## TaVNb2O10 in Cm, at 2.5 GPa
r²SCAN results
remark: doubtful: the cells may differ in a second way, such as a distortion that only some of them made, so their differences needn't come from the stated change
orientationally averaged effective hole mass (harmonic average): 2.176 mₑ

## ordered ZnS0.6Se0.2Te0.2 in Imm2, No. 44, biaxially strained by -0.5% in the (001) plane
LAK results
remark: doubtful
orientationally averaged effective hole mass (harmonic average): 0.502 mₑ

## ScAlO3 in R32, -1% uniaxial strain along [0001]
GGA-PBEsol results
remark: doubtful
orientationally averaged effective hole mass (harmonic average): 1.148 mₑ

## InAlPAs in Pmm2, +1% uniaxial strain along [100]
MS2 results
orientationally averaged effective hole mass (harmonic average): 0.230 mₑ

## ordered Mg0.5Zn0.5HfO3 in R3, No. 146
GGA-PBEsol results
remark: doubtful
orientationally averaged effective hole mass (harmonic average): 2.120 mₑ

## ordered In0.25Ga0.25Al0.5Sb in P-4m2, No. 115, -2% [110] uniaxial strain
GGA-PBE results
remark: doubtful: the gap is so narrow that the bands may be inverted
orientationally averaged effective hole mass (harmonic average): 0.051 mₑ

## alumina in P3_121, No. 152
GGA-PBEsol results
remark: doubtful
orientationally averaged effective hole mass (harmonic average): 4.772 mₑ

## In2N5Sc2Y in R3m, No. 160
GGA-PBEsol results
orientationally averaged effective hole mass (harmonic average): 0.410 mₑ

## ordered Mg0.4Zn0.6O in Cm, No. 8, biaxially strained by -0.5% in the (001) plane
r²SCAN results
remark: doubtful
orientationally averaged effective hole mass (harmonic average): 0.844 mₑ

## ordered Cs0.5Na1.5Se3 in Cm, No. 8
GGA-PBEsol results
orientationally averaged effective hole mass (harmonic average): 1.363 mₑ

## tetragonal hafnium oxide, biaxially strained by +3% in the (001) plane
GGA-PBEsol results
remark: doubtful
orientationally averaged effective hole mass (harmonic average): 1.335 mₑ
energy difference ΔE with respect to the unstrained lattice: 34.56 meV per atom

## Ba3O9SnZr2 in P4/mmm, No. 123
GGA-PBE results
orientationally averaged effective hole mass (harmonic average): 1.178 mₑ

## aphthitalite (K1.5Na0.5SO4)
GGA-PBE results
remark: doubtful
orientationally averaged effective hole mass (harmonic average): 5.260 mₑ

## ordered Sn0.5Si0.5O2 in C2, No. 5
LDA results
remark: doubtful
orientationally averaged effective hole mass (harmonic average): 5.790 mₑ

## marcasite-type osmium diphosphide in Pnnm, No. 58
r²SCAN results
orientationally averaged effective hole mass (harmonic average): 0.888 mₑ
Hill shear modulus: 172.3 GPa
Hill-averaged Young's modulus: 411.9 GPa
Poisson's ratio (Voigt–Reuss–Hill average): 0.195
polycrystalline longitudinal sound velocity: 6.945 km/s

## MgS2Sn in P4mm, No. 99
GGA-PBE results
orientationally averaged effective hole mass (harmonic average): 0.742 mₑ